Within HSE06 hybrid DFT, SrN2 (strontium nitride) (space group No. 139) (non-spin-polarized) is found to have a density of 4.22 g/cm³.

Within r2SCAN meta-GGA, Mo5O2F13 (space group No. 65) is found to have a theoretical band gap of 0.00 eV.

Within r2SCAN meta-GGA, intermetallic CsAuGa (space group No. 121) is found to have a magnetic moment of 0.00 μB per atom.

GeBrCl (space group R-3) was studied in r²SCAN+rVV10, where its formation energy equals -0.71 eV per atom.

Within r²SCAN+rVV10, Th2LaPS4 (space group No. 33) is found to have an energy above competing phases of 31 meV/atom.

Within DFT (PBE), La2MgMnO6 (lanthanum magnesium manganese oxide) (space group No. 87) is found to have a magnetic moment of 0.00 μB per atom.

Within r2SCAN meta-GGA, Rb2KUF6 (rubidium potassium uranium fluoride) (space group No. 14) is found to have a theoretical band gap of 0.29 eV.

Within r²SCAN+rVV10, KAg3BaS3 (potassium silver barium sulfide) (space group No. 188) is found to have a volume of 26.1 Å³ per atom.